DFT results

monoclinic BaMg11Ag in C2/m, no. 12; r²SCAN; CIE L*: 92; a*: 0.00; CIELAB b*: 0.00; CIELAB chroma C*: 0.00
trigonal Sb2Br9 in P-3m1, no. 164; r²SCAN+rVV10; CIE L*: 34; a*: 12; CIELAB b*: -5; CIELAB chroma C*: 13